low-density amorphous InGaZnO4 (4.75 g/cm³), O atom (neighbours Zn at 1.94 Å (which has 4 O), In at 2.05 Å (4 O), In at 2.14 Å (5 O); 2.69 Å from the defect) at an O vacancy holding one H (charge +1; as H on metal; the missing O was bonded to 3 In; nearest metals In at 2.0 Å, In at 2.2 Å, In at 2.3 Å, Ga at 3.2 Å and Zn at 3.6 Å) / HSE06 ΔSCF on r²SCAN geometries (remark: not checked against measurements; a learned potential made the glass; without the cell's charged background, about 0.2 eV higher per unit of positive charge) / E_B(O 1s) − ⟨E_B(O 1s, defect-free film)⟩ -0.06 eV